{"formula": "B2 AlCo", "sg": "Pm-3m", "xc": "optB86b-vdW", "density of states N(E) averaged over approximately E_F ± 0.2 eV [states/eV per atom]": 0.418, "Fermi-surface average of v_F [10⁵ m/s]": 2.949}